Q: What does r2SCAN meta-GGA give for tetragonal Sc5Co4Zn [P4/mmm]?
A: The volume scaling exponent of the magnetic moment is 1.80 and the modulus of hydrostatic compression is 93.0 GPa.